Task: estimate the DSH result for BiLaRb2S4 (P2/m) (at 4 GPa).
Answer: computed Eg 3.20 eV